Calculated properties

Within ensemble Monte Carlo (on r2SCAN's valleys corrected by HSE06, with an input set by hand), Be₄TeSe₃ (space group I4̄2m, tetragonal) (bands: hse06, direction: fastest, kelvin: 300, field: 100, length: 50, deformation: 1.22) (remark: with an input chosen by hand) is found to have a maximum drift velocity of electrons of 1.59 10⁷ cm/s, a field at which electrons reach 90% of their maximum velocity of 110 kV/cm, a fall of the electrons' velocity between the field of its maximum and twice that field of 9 %, a drift velocity of electrons at 100 kV/cm of 1.41 10⁷ cm/s, a mean energy of electrons at 100 kV/cm of 0.092 eV and a mean velocity of electrons over their first 50 nm at 100 kV/cm of 1.35 10⁷ cm/s.